{"compound": "trigonal Ta4In9F24", "space_group": "P-3, no. 147", "method": "a learned potential, on a structure that the potential relaxed and DFT didn't", "MLIP-relaxed volume (no DFT relaxation) [Å^3/atom]": 19.71, "energy of formation ΔEf from a machine-learned interatomic potential at the geometry optimized with that potential rather than DFT [eV/atom]": -2.557, "MLIP energy above competing phases (MLIP-relaxed structure, no DFT relaxation) [meV/atom]": 61}